Within PBEsol ΔSCF on r2SCAN+rVV10 geometries, a Cl atom (bonded to Hf, and to Al of the surface; one of 2 alike) of intact adsorbed HfCl4 on clean Al(111) surface (0.91 nm⁻² coverage) (remark: its lab check passed, but had no case like this) is found to have a core-level Cl 2p3/2 binding energy (from the Fermi level, calibrated to one measured line) of 199.06 eV. Within PBEsol ΔSCF on r2SCAN+rVV10 geometries, a surface Cl atom (bonded to 4 Cu; level with the surface's top heavy atom; one of 8 alike) of Cu(100), with half a layer of Cl in fourfold hollows (c(2×2)) is found to have a core-level Cl 2p3/2 binding energy (from the Fermi level, calibrated to one measured line) of 198.52 eV. A surface Cl atom (bonded to Al of the adsorbate; 2.5 Å above the adsorbate-free surface's top heavy atom) beside reacted AlMe2Cl (split into CH3AlCl2 (with Cl from the slab, with no bond to the surface) and CH3 (on Si)) on Si(100)-(2×1) with the dangling bond of every dimer atom saturated by one Cl (0.85 nm⁻² coverage) was studied in HSE06 ΔSCF on r2SCAN+rVV10 geometries (remark: its lab check passed, but had no case like this; other products may be lower), where its core-level Cl 2p3/2 binding energy (from the vacuum level of the adsorbate-free surface, calibrated to one measured line) equals 204.59 eV. Within r2SCAN ΔSCF on r2SCAN+rVV10 geometries, a Cl atom (in BCl2; bonded to B) of reacted BCl3 (split into BCl2 (on Ir) and Cl (on Ir)) on clean Ir(111) surface (0.98 nm⁻² coverage) (remark: its lab check passed, but had no case like this; other products may be lower) is found to have a core-level Cl 2p3/2 binding energy (from the Fermi level, calibrated to one measured line) of 199.17 eV. A Cl atom (bonded to Ta; one of 2 alike) of intact adsorbed TaCl5 on Ru(0001)-p(2×2)-O (θ = 1/4, hcp sites) (0.99 nm⁻² coverage) was studied in PBEsol ΔSCF on r2SCAN+rVV10 geometries (remark: its lab check passed, but had no case like this), where its core-level Cl 2p3/2 binding energy (from the Fermi level, calibrated to one measured line) equals 197.97 eV. A Cl atom (in Cl3Hf; bonded to Hf) of the adsorbed product of the step HfCl4 → HfCl3* + Cl* on clean Rh(111) surface (1.01 nm⁻² coverage) was studied in r2SCAN ΔSCF on r2SCAN+rVV10 geometries (remark: its lab check passed, but had no case like this; the product may have lower forms), where its core-level Cl 2p3/2 binding energy (from the Fermi level, calibrated to one measured line) equals 198.52 eV. A Cl atom (bonded to B, and to Al of the surface; one of 2 alike) of intact adsorbed BCl3 on bare α-Al2O3(0001) (coverage 0.73 per nm²) was studied in PBEsol ΔSCF on r2SCAN+rVV10 geometries (remark: its lab check passed, but had no case like this; at best metastable, as a reacted form is lower; a bond of the surface opens), where its core-level Cl 2p3/2 binding energy (from the vacuum level of the adsorbate-free surface, calibrated to one measured line) equals 205.58 eV. Within HSE06 ΔSCF on r2SCAN+rVV10 geometries, a Cl atom (bonded to Si of the surface) of reacted MoO2Cl2 (split into ClMoO2 (on Ge and Si) and Cl (on Si)) on adsorbate-free (100) surface of Si0.5Ge0.5 with p(2×2)-ordered tilted dimers (0.82 nm⁻² coverage) (remark: its lab check passed, but had no case like this; one random arrangement of the alloy; other products may be lower) is found to have a core-level Cl 2p3/2 binding energy (from the vacuum level of the adsorbate-free surface, calibrated to one measured line) of 203.50 eV. A Cl atom (in Cl3Hf; bonded to Hf, and to Zr of the surface; accepting an H bond from O) of the adsorbed product of the step O-H* + HfCl4 → O-HfCl3* + HCl on hydroxylated monoclinic ZrO2(-111), with 4.5 bridging OH per nm² (coverage 0.75 per nm²) was studied in PBEsol ΔSCF on r2SCAN+rVV10 geometries (remark: its lab check passed, but had no case like this; the product may have lower forms), where its core-level Cl 2p3/2 binding energy (from the vacuum level of the adsorbate-free surface, calibrated to one measured line) equals 203.49 eV. Within PBEsol ΔSCF on r2SCAN+rVV10 geometries, a Cl atom (in Cl3Ta; bonded to Ta; accepting an H bond from O; Cl-Ta 2.33 Å; one of 2 alike) of the adsorbed product of the step O-H* + O-TaCl4* → (O)2TaCl3* + HCl (earlier: TaCl5 binds at O-H and loses Cl as HCl) on amorphous SiO2 surface at a coverage of 4.1 OH per nm² (0.69 nm⁻² coverage) (remark: its lab check passed, but had no case like this; one small patch, and a learned potential made the glass; the surface is metastable, as it has a lower form; the product may have lower forms) is found to have a core-level Cl 2p3/2 binding energy (from the vacuum level of the adsorbate-free surface, calibrated to one measured line) of 205.46 eV. A Cl atom (bonded to W, and to Al and 2 Ru of the surface) of intact adsorbed WCl6 on clean RuAl(110) slab (1.00 nm⁻² coverage) was studied in r2SCAN ΔSCF on r2SCAN+rVV10 geometries (remark: its lab check passed, but had no case like this; at best metastable, as a reacted form is lower), where its core-level Cl 2p3/2 binding energy (from the Fermi level, calibrated to one measured line) equals 199.41 eV. A Cl atom (bonded to 3 F, and to N of the surface) of intact adsorbed ClF3 on amorphous Si3N4 with 4.3 NH2 and 4.3 NH per nm² (coverage 0.86 per nm²) was studied in r2SCAN ΔSCF on r2SCAN+rVV10 geometries (remark: its lab check passed, but had no case like this; one small patch, and a learned potential made the glass; the surface is metastable, as it has a lower form; at best metastable, as a reacted form is lower; less sure, as electrons probably drifted into a level that the hole pulls down), where its core-level Cl 2p3/2 binding energy (from the vacuum level of the adsorbate-free surface, calibrated to one measured line) equals 207.14 eV.